Calculated properties

| compound | space group | method | result | lab value |
|---|---|---|---|---|
| MgGa6Al5 | C2/m | DFT-r2SCAN | absorption cross section per unit volume of a small sphere in water from 400 to 700 nm 2.2 μm²/μm³; absorption cross section per unit volume of a small sphere in water from 700 to 1350 nm 0.64 μm²/μm³ | - |
| CaCu4S3 | Cmcm | DFT-r2SCAN | DOS effective mass m_d* of the conduction band 0.36 m_0; CB effective density of states at 300 K 5.4e+18 cm^-3; energy separation between the two lowest conduction bands 1.24 eV; m_h 0.59 m_0; DOS effective mass m*_DOS (holes) 1.0 m_0; N_v at 300 K 2.7e+19 cm^-3 | - |
| Rb2In2(Te4O10)(TeO3)2 | P-1 | DFT-r2SCAN | elastic tensor component C45 4.7 GPa; elastic tensor component C46 0.2 GPa; elastic tensor component C56 0.5 GPa | - |
| C9H24Al2N2 | P2/c | r2SCAN+rVV10 | C 2p electron count per atom (filled states) 3.4; occupied C 2p band centre relative to the VBM -3.30 eV | - |
| MgGaF5 | P212121 | DFT-r2SCAN | average net Bader charge per Mg atom 1.80 e; average net Bader charge per Ga atom 2.22 e; average net Bader charge per F atom -0.80 e | - |
| RhPd2Sn4 | C2/m | DFT-r2SCAN | NN Rh–Sn separation 2.66 angstrom; NN Pd–Sn separation 2.70 angstrom | - |
| La3NiPd2Sn3 | P-62m | DFT-r2SCAN | imaginary part of the interband dielectric function at 3 eV 15; imaginary part of the interband dielectric function at 5 eV 8.1 | - |
| La2ZnO4 | Pnma | DFT-r2SCAN | O 2p electron count per atom (filled states) 4.9; occupied O 2p band centre relative to the VBM -1.50 eV | - |
| SnSb2O6 | P-31m | DFT-r2SCAN | DOS effective mass m_d* of the conduction band 0.38 m_0; CB effective density of states at 300 K 5.9e+18 cm^-3; energy separation between the two lowest conduction bands 2.72 eV; m_h 0.65 m_0; DOS effective mass m*_DOS (holes) 1.0 m_0; N_v at 300 K 2.6e+19 cm^-3 | - |
| Ti3MnRu2 | P4/mmm | DFT-r2SCAN | CIELAB lightness 79; redness (a*) 1; CIE 1976 b* coordinate 1; C* (CIELAB color) 2 | - |
| P | P-3m1 | r2SCAN+rVV10 | rigidity modulus 29.3 GPa; Young's modulus 68.3 GPa; ν 0.16; calculated density 2.38 g/cm^3; bulk modulus −V(∂P/∂V) 17.4 GPa; universal anisotropic index 11 | P (black, Cmce): bulk modulus 30.4 GPa (298 K, isothermal); P (cubic P4, I-43m): density 1820 kg/m³ (298 K); P (white, I-43m): shear modulus 1.77 GPa, Young's modulus 4.61 GPa, Poisson's ratio 0.335 |
| Ca3Pt2As3 | Cmcm | DFT-r2SCAN | reflectance at a wavelength of 450 nm 41 %; reflectance at a wavelength of 550 nm 42 %; reflectance at a wavelength of 633 nm 42 %; reflectance at a wavelength of 650 nm 42 % | - |
| KVOF4 | P21/c | r2SCAN shifted to the HSE06 gap | RI at 589 nm (vibration direction 25° from a) 1.62; refractive index along the b axis at 589 nm 1.64; index of refraction at 589 nm for light polarized 20° from the c-axis 1.72 | - |
| InPo | P63/mmc | DFT-HSE06 | calculated E_g (direct) 0.12 eV; calculated band gap in the presence of spin-orbit coupling 0.06 eV; calculated smallest same-k valence-to-conduction gap with SOC 0.16 eV | - |
| VMoPd4 | P4/mmm | DFT-r2SCAN | main component V_zz of the EFG tensor at V 3.01 ×10²¹ V/m²; EFG asymmetry (V) 0.08; absolute value of eQV_zz/h at the vanadium nucleus 3.78 MHz; frequency of the uppermost V NQR line 0.810 MHz | - |
| Zn2Ni11O13 | Immm | r2SCAN+U | rigidity modulus 102 GPa; Young's modulus 263 GPa; ν 0.29; calculated density 6.81 g/cm^3; bulk modulus −V(∂P/∂V) 209 GPa; universal anisotropic index 0.08 | - |
| VMo2 | Cmcm | DFT-r2SCAN | minimum Mo–Mo interatomic distance 2.66 angstrom; NN V–Mo separation 2.67 angstrom | - |
| CsAgTe3 | C2/c | r2SCAN+rVV10 | energy above the convex hull 40 meV per atom; cohesive energy E_c 2.76 eV per atom; calculated density 5.53 g/cm^3; formation energy with SOC -0.469 eV per atom | - |
| Ba2Pd6AgGe | C2/m | DFT-r2SCAN | elastic tensor component C44 28.0 GPa; elastic tensor component C55 29.3 GPa; elastic tensor component C66 31.4 GPa; elastic tensor component C15 -8.1 GPa; elastic tensor component C25 -15.2 GPa; elastic tensor component C35 -10.6 GPa | - |
| ZrNiAl | Pnma | DFT-r2SCAN | reflectance at a wavelength of 450 nm 46 %; reflectance at a wavelength of 550 nm 50 %; reflectance at a wavelength of 633 nm 50 %; reflectance at a wavelength of 650 nm 52 % | - |
| Ca4PuH10 | R-3m | DFT-r2SCAN | onset of interband transitions 0.38 eV; solar absorptance of an opaque sample 84 %; daylight transmission at 10 nm thickness 85 %; width of the hyperbolic region 0.00 eV; average interband ε₂ between 800 and 2500 nm 2.5 | - |
| K2BaThTe4 | P2/m | r2SCAN+rVV10 | K 3p electron count per atom (filled states) 6.0; occupied K 3p band centre relative to the VBM -13.53 eV; Ba 5p electron count per atom (filled states) 6.0; occupied Ba 5p band centre relative to the VBM -12.49 eV; Th 6d electron count per atom (filled states) 2.3; Th 5f electron count per atom (filled states) 0.6 | - |
| RbMgZnCl5 | C2/c | r2SCAN+rVV10 shifted to the HSE06 gap | refractive index n (λ → ∞) 1.68; optical permittivity ε_opt 2.81; optical constant n at 589 nm 1.70; birefringence in the long-wavelength limit 0.020; birefringence (λ = 589 nm) 0.022; constringence 47 | - |
| Sr2FeReO6 | C2/m | r2SCAN+U | magnitude of the spin contribution to the iron magnetic moment in the presence of SOC 3.49 Bohr magnetons; magnitude of the spin contribution to the rhenium magnetic moment in the presence of SOC 0.45 Bohr magnetons; net spin moment with SOC 3.04 μB per formula unit | - |